Computed values

1. ramsdellite-type titanium dioxide, under 10 GPa pressure: HISS (remark: without LO-TO splitting) maximum zone-center phonon frequency (no LO-TO splitting) 965 cm-1 [measured: TiO2 (rutile, P42/mnm) at ambient pressure: highest zone-centre phonon 826 cm⁻¹ (single crystal, B2g mode)]
2. SrHg2Al2 (I4/mmm): HSE (remark: without LO-TO splitting) maximum zone-center phonon frequency (no LO-TO splitting) 216 cm-1
3. KInS (P21/m): r²SCAN (remark: without LO-TO splitting) maximum zone-center phonon frequency (no LO-TO splitting) 224 cm-1
4. Au-Pd-In compound Au3Pd2In (P-6m2, #187): MS-PBEl near-Fermi-level density of states (DOS, window half-width ≈ 0.2 eV) 0.411 states/eV per atom
5. SnMoS4 (Cm): optB88-vdW cell volume per atom 21.5 Å3/atom
6. strontium gadolinium oxide SrGdO4 (Cm, #8), using the SrLaO4 cell parameters: GGA-PBEsol spin polarisation of the electronic states near the Fermi level 99.76 %, largest atomic spin magnetic moment 6.788 μB
7. Ni-Ag-Al compound NiAgAl2 (R3m, #160): DFT-LDA cell volume per atom 14.1 Å3/atom
8. ordered Hf0.5Zr0.5O2 (Pmmn, #59), (2+2) SL: rMS-RPBEl cell volume per atom 11.4 Å3/atom